hexagonal AsCrRu in P-62m, no. 189 / PBE / formation energy: -0.11 eV per atom
tetragonal BaCoK₂O₄ in I-42m, no. 121 / r²SCAN+U / volume: 18.2 Å³ per atom
cubic CrF₆K₂V in Fm-3m, no. 225 / r2SCAN / net magnetic moment: 0.10 μB per atom
RbAuTe in P63/mmc / HSE06 with spin-orbit coupling / calculated band gap: 0.00 eV
orthorhombic BiF₆KNa₂ in Pmn2₁, no. 31 / r²SCAN+rVV10 / calculated band gap: 5.07 eV
Co4H in Ibam / r2SCAN / formation energy: 0.13 eV per atom
K2CuAs in Cmcm / r²SCAN+rVV10 / formation energy: -0.45 eV per atom
monoclinic Cs₂F₂FeO₄S in P2₁, no. 4 / r²SCAN+U / volume: 19.7 Å³ per atom
rhombohedral Hf₂La₂N₅Ta₂ in R-3m, no. 166 / r2SCAN / volume: 14.2 Å³ per atom
KNa2Be3Sb3 in P-62m / HSEsol / calculated band gap: 0.93 eV
Rb2AgPdI6 in P21/c / r²SCAN+rVV10 / formation energy: -0.82 eV per atom
monoclinic MnO₄Sb in P2/c, no. 13 / PBEsol / density: 6.18 g/cm³ / states at Fermi level: 0.17 per eV per atom